Calculated properties

## gaseous BaF, name: barium monofluoride
binary-encounter-Bethe (BEB) theory on G0W0 levels//ωB97X-D3(BJ) results
remark: not checked against measurements; too low, as an outer core shell is left out
position of the maximum in the electron ionisation cross-section: 34 eV